DFT results

At the SevenNet-0 (machine-learned potential) level, AuAlTe2(11-20) surface (R3m) (slab thickness = 4.5 Å) shows a surface energy of 0.04 J/m2.
At the DFT (PBE) level, AuAg(11-20) surface (R-3m) (slab thickness = 7.3 Å) (remark: doubtful) shows a density of states N(E) averaged over approximately EF ± 0.2 eV of 0.364 states/eV per atom.